Computed values

rhombohedral GaS in R-3m, #166, S-site Te, 1 in 26 by r²SCAN+D3(BJ) => lattice constant a 3.605 Å, lattice parameter c 23.47 Å, ⟨d⟩ from the doped site to its 3 NNs 2.597 Å, relative change in volume per atom 1.966 %
triclinic Zn3PtCa3 in P-1, #2, Pt-site Ag, 1 in 4 by r2SCAN => lattice constant a 4.289 Å, length of lattice vector b 5.793 Å, lattice parameter c 14.54 Å, ⟨d⟩ from the doped site to its 4 NNs 2.671 Å, relative change in volume per atom 0.763 %
tetragonal Au3NbZr4 in P4/mmm, #123, Nb-site Hf, 1 in 4 by r2SCAN => lattice constant a 3.220 Å, lattice parameter c 15.51 Å, ⟨d⟩ from the doped site to its 8 NNs 3.038 Å, relative change in volume per atom 0.675 %
orthorhombic V4O3F5 in Imm2, #44 by r2SCAN => lattice constant a 6.066 Å, length of lattice vector b 6.852 Å, lattice parameter c 6.461 Å
PtSe2, two-dimensional crystal by r2SCAN => lattice constant a 3.704 Å, geometric thickness (center to center of the outermost atoms) 2.637 Å
cubic BaSi2 in P4_332, #212, Si-site Au, 1 in 16 by r2SCAN => lattice constant a 6.749 Å, ⟨d⟩ from the doped site to its 3 NNs 2.522 Å, relative change in volume per atom 0.363 %
tetragonal ZnMn2V in P4/mmm, #123 by r2SCAN (remark: doubtful) => lattice constant a 3.098 Å, lattice parameter c 5.826 Å
ZrSn2Se6, Sb substituting for Se in a sheet, 1 in 24 by r2SCAN => lattice constant a 6.756 Å, geometric thickness (center to center of the outermost atoms) 4.013 Å, relative change in area per atom 2.320 %
Si2Se, two-dimensional crystal by HSE06 => lattice constant a 3.600 Å, length of lattice vector b 3.923 Å, geometric thickness (center to center of the outermost atoms) 6.983 Å
tetragonal Ga2PtRh4Fe in P4/mmm, #123 by PBEsol => lattice constant a 3.935 Å, lattice parameter c 7.006 Å, calculated density 12.27 g/cc, nearest-neighbor distance averaged over all atoms 2.605 Å, average distance d_avg from Pt to the 12 nearest atoms 2.725 Å
Y5AgZn2 in Fmmm, Ca substituting for Y (15-fold site), 1 in 20 by r2SCAN => lattice constant a 10.43 Å, length of lattice vector b 10.47 Å, lattice parameter c 15.33 Å, ⟨d⟩ from the doped site to its 15 NNs 3.586 Å, relative change in volume per atom 0.472 %
SbSBr in C2/m by r²SCAN+D3(BJ) => lattice constant a 12.08 Å, length of lattice vector b 3.942 Å, lattice parameter c 8.596 Å
trigonal PtKO6I in P312, #149, O-site S, 1 in 18 by HSE06 => lattice constant a 5.196 Å, lattice parameter c 6.188 Å, ⟨d⟩ from the doped site to its 2 NNs 2.315 Å, relative change in volume per atom 3.415 %
monoclinic SnGeSi2O8 in Pm, #6 by r2SCAN => lattice constant a 4.355 Å, length of lattice vector b 2.863 Å, lattice parameter c 8.863 Å, β angle of the conventional unit cell 90.11 degrees
AgBC4N4 in P-43m, Ni substituting for N, 1 in 16 by r2SCAN => lattice constant a 5.695 Å, mean nearest-neighbor distance dNN of the dopant site 1.632 Å, relative change in volume per atom -2.590 %
orthorhombic CuBSSe in I2_12_12_1, #24, B-site Si, 1 in 10 by r2SCAN => lattice constant a 5.050 Å, length of lattice vector b 5.260 Å, lattice parameter c 9.495 Å, ⟨d⟩ from the doped site to its 4 NNs 2.247 Å, relative change in volume per atom 2.316 %
tetragonal GaNiPt2 in P4/mmm, #123, Pt-site Cu, 1 in 16 by r2SCAN => lattice constant a 3.879 Å, lattice parameter c 3.613 Å, ⟨d⟩ from the doped site to its 12 NNs 2.647 Å, relative change in volume per atom -0.713 %
La3SnO3 in C2/m, Bi substituting for Sn, 1 in 4 by r2SCAN => lattice constant a 14.34 Å, length of lattice vector b 3.989 Å, lattice parameter c 12.69 Å, ⟨d⟩ from the doped site to its 21 NNs 3.864 Å, relative change in volume per atom 0.174 %
trigonal Mg2SiO4 in P-3m1, #164, Mg-site Pt (site 2 of 2), 1 in 12 by HSE06 => lattice constant a 5.973 Å, lattice parameter c 4.820 Å, ⟨d⟩ from the doped site to its 6 NNs 2.238 Å, relative change in volume per atom 1.943 %
CaNiRuGe2 in I-4m2, Cu substituting for Ru, 1 in 5 by r2SCAN => lattice constant a 4.054 Å, lattice parameter c 10.38 Å, ⟨d⟩ from the doped site to its 4 NNs 2.379 Å, relative change in volume per atom -0.327 %
orthorhombic Hg4SeTe3 in Pmn2_1, #31 by PBEsol => lattice constant a 9.061 Å, length of lattice vector b 7.849 Å, lattice parameter c 7.432 Å
2H delafossite AlAgO2, Ag-site Ni, 1 in 8 by r2SCAN => lattice constant a 2.870 Å, lattice parameter c 12.14 Å, ⟨d⟩ from the doped site to its 2 NNs 1.971 Å, relative change in volume per atom -1.554 %
tetragonal Pb2In2KCs in P4mm, #99, K-site Ca, 1 in 4 by r2SCAN => lattice constant a 4.997 Å, lattice parameter c 9.285 Å, ⟨d⟩ from the doped site to its 8 NNs 3.352 Å, relative change in volume per atom 0.320 %
A15 SnTa3, Sn-site Cu, 1 in 8 by r2SCAN => lattice constant a 5.273 Å, ⟨d⟩ from the doped site to its 12 NNs 2.886 Å, relative change in volume per atom -1.128 %
hexagonal MnBr2 in P6_3mc, #186 by r²SCAN+rVV10 => lattice constant a 3.844 Å, lattice parameter c 12.53 Å
monoclinic Pd5Ca6 in C2/m, #12, Pd-site Pt (site 1 of 3), 1 in 15 by r2SCAN => lattice constant a 8.585 Å, length of lattice vector b 14.86 Å, lattice parameter c 4.951 Å, ⟨d⟩ from the doped site to its 8 NNs 3.009 Å, relative change in volume per atom -0.287 %
cubic PtTi3 in Pm-3n, #223, Pt-site Y, 1 in 8 by r2SCAN => lattice constant a 5.077 Å, ⟨d⟩ from the doped site to its 12 NNs 2.986 Å, relative change in volume per atom 3.100 %
tetragonal Fe4Ge in I4/m, #87 by PBEsol => lattice constant a 6.185 Å, lattice parameter c 2.958 Å, calculated density 8.688 g/cc, nearest-neighbor distance averaged over all atoms 2.437 Å, shortest interatomic distance d_min 2.426 Å
zinc-blende SnC by r2SCAN => lattice constant a 5.052 Å, calculated density 6.736 g/cc, nearest-neighbor distance averaged over all atoms 2.187 Å, average distance d_avg from C to the 4 nearest atoms 2.187 Å
CsCl-type CoSi in Pm-3m, Re substituting for Co, 1 in 16 by r2SCAN => lattice constant a 2.779 Å, ⟨d⟩ from the doped site to its 8 NNs 2.459 Å, relative change in volume per atom 1.800 %
zinc-blende ZnS in F-43m, Cr substituting for Zn, 1 in 16 by r2SCAN => lattice constant a 5.399 Å, ⟨d⟩ from the doped site to its 4 NNs 2.385 Å, relative change in volume per atom 0.553 %
orthorhombic ZnAg2I4 in Pmn2_1, #31, Zn-site Li, 1 in 4 by r2SCAN => lattice constant a 8.984 Å, length of lattice vector b 7.707 Å, lattice parameter c 7.328 Å, ⟨d⟩ from the doped site to its 4 NNs 2.745 Å, relative change in volume per atom -1.003 %